We ran r2SCAN meta-GGA on Hf2Pd3CuAl2 (P3m1) and found that its closest Pd–Al contact distance is 2.54 angstrom, its closest Cu–Al contact distance is 2.55 angstrom, its closest Hf–Pd contact distance is 2.75 angstrom and its closest Hf–Cu contact distance is 2.79 angstrom.

When SnGeSe3 (P21/c) is calculated with r2SCAN+rVV10, the average Bader volume of Sn is 26.5 Å³, the average Bader volume of Ge is 15.6 Å³ and the average Bader volume of Se is 31.8 Å³.

We ran r2SCAN meta-GGA on Pb2In(PO4)(P2O7) (P21/c) and found that its indium electric field gradient (Vzz) is 8.32 ×10²¹ V/m², its quadrupole asymmetry parameter for indium is 0.16, its In NQCC (absolute value) is 155 MHz and its highest In NQR frequency is 25.8 MHz.

When Pd2Ga3 (P-3m1) is calculated with r2SCAN meta-GGA, the R at λ = 450 nm is 55 %, the R at λ = 550 nm is 57 %, the R at λ = 633 nm is 55 % and the R at λ = 650 nm is 54 %.

When Tl2ZrF6 (P42/mnm) is calculated with r2SCAN meta-GGA, the closest Zr–F contact distance is 2.02 angstrom and the closest Tl–F contact distance is 2.67 angstrom.

When La2TiRh3Ge4 (P-4m2) is calculated with r2SCAN meta-GGA, the closest Rh–Ge contact distance is 2.48 angstrom, the closest Ti–Ge contact distance is 2.60 angstrom and the closest La–Ge contact distance is 3.26 angstrom.

We ran r2SCAN+rVV10 shifted to the HSE06 gap on PbBOF3 (P21/c) and found that its refractive index extrapolated to infinite wavelength is 1.76, its high-frequency dielectric constant is 3.09, its refractive index n (λ = 589 nm) is 1.78, its Δn(λ → ∞) is 0.019, its birefringence at 589 nm is 0.021 and its Abbe number is 50.

We ran r2SCAN meta-GGA on Pd2PtGe2 (Cmc21) and found that its Pd-4d N(EF) per eV per Pd atom is 0.17, its Pt-5d N(EF) per eV per Pt atom is 0.25, its Ge-4s N(EF) per eV per Ge atom is 0.058 and its Ge-4p N(EF) per eV per Ge atom is 0.33.

When Sr2Rh4InGe3 (P-4m2) is calculated with r2SCAN meta-GGA, the imaginary part of the interband dielectric function at 0.5 eV is 71, the imaginary part of the interband dielectric function at 0.75 eV is 51, the imaginary part of the interband dielectric function at 1 eV is 37, the imaginary part of the interband dielectric function at 1.25 eV is 27, the imaginary part of the interband dielectric function at 1.5 eV is 24 and the imaginary part of the interband dielectric function at 2 eV is 14.

When C5H5BrClN (Pca21) is calculated with r2SCAN meta-GGA, the r²SCAN energy gap without spin-orbit interaction is 3.14 eV.

We ran r2SCAN meta-GGA on RbUO3Cl (P21/m) and found that its second-order elastic constant C11 is 50.5 GPa, its second-order elastic constant C12 is 21.7 GPa, its second-order elastic constant C13 is 11.9 GPa, its second-order elastic constant C22 is 109 GPa, its second-order elastic constant C23 is 9.9 GPa and its second-order elastic constant C33 is 28.5 GPa.

When RbGaPo2 (I4/mcm) is calculated with r2SCAN shifted to the HSE06 gap + spin-orbit coupling, the refractive index extrapolated to infinite wavelength is 3.01, the high-frequency dielectric constant is 9.05, the refractive index n (λ = 589 nm) is 3.13, the Δn(λ → ∞) is 0.507, the birefringence at 589 nm is 0.943 and the energy at which direct absorption first reaches 1 per micrometre is 1.49 eV.

We ran r2SCAN meta-GGA on Y6CP2Se3 (C2/m) and found that its g(EF) is 0.30 per eV per atom.

We ran r2SCAN meta-GGA on TmCo4B4 (P42/nmc) and found that its cobalt electric field gradient (Vzz) is -1.89 ×10²¹ V/m², its quadrupole asymmetry parameter for cobalt is 0.33, its Co NQCC (absolute value) is 19.2 MHz, its highest Co NQR frequency is 4.07 MHz, its boron electric field gradient (Vzz) is -0.56 ×10²¹ V/m² and its quadrupole asymmetry parameter for boron is 0.46.

When CeTcPH (P4/nmm) is calculated with r2SCAN meta-GGA, the hydrogen electric field gradient (Vzz) is -0.06 ×10²¹ V/m², the quadrupole asymmetry parameter for hydrogen is 0.00, the H NQCC (absolute value) is 0.0043 MHz and the highest H NQR frequency is 0.0032 MHz.

When SrCu4P3 (P4/mmm) is calculated with r2SCAN meta-GGA, the imaginary part of the interband dielectric function at 3 eV is 15 and the imaginary part of the interband dielectric function at 5 eV is 8.7.

When LiDySn (P63mc) is calculated with r2SCAN meta-GGA, the CIE 1976 lightness is 76, the a* (CIELAB colour) is 0.00, the b* is 11 and the C* (CIELAB color) is 11.

When Y5Al2Se2 (Cmce) is calculated with r2SCAN meta-GGA, the average Bader volume of Y is 18.5 Å³, the average Bader volume of Al is 33.1 Å³ and the average Bader volume of Se is 33.5 Å³.

When Hf4Ga3 (P6/mmm) is calculated with r2SCAN meta-GGA (remark: metallic, and in good metals electrons carry most of the heat), the Pugh's ratio B/G is 1.27, the longitudinal wave speed cL is 4.67 km/s, the sound velocity vT (shear mode) is 2.89 km/s, the vm is 3.19 km/s, the Debye temperature TD is 359 K and the minimum lattice contribution to the thermal conductivity is 0.83 W m-1 K-1.

We ran r2SCAN+rVV10 on C10H15N5O2 (P-1) and found that its average Bader volume of C is 8.0 Å³, its average Bader volume of H is 6.2 Å³, its average Bader volume of O is 15.2 Å³ and its average Bader volume of N is 13.0 Å³.

When CsCuRuF6 (C2/c) is calculated with r2SCAN meta-GGA, the electron effective mass along c is 9.4 m0.

When Y2Ta4Zn3C3 (C2/c) is calculated with r2SCAN meta-GGA, the average net Bader charge per Y atom is 1.68 e, the average net Bader charge per Ta atom is 1.29 e, the average net Bader charge per Zn atom is -0.83 e and the average net Bader charge per C atom is -2.01 e.

When CdGa4As4Se (R3m) is calculated with r2SCAN meta-GGA, the electron band mass is 0.06 m0.

When TiMo (Pmmn) is calculated with r2SCAN meta-GGA, the average net Bader charge per Ti atom is 0.80 e and the average net Bader charge per Mo atom is -0.80 e.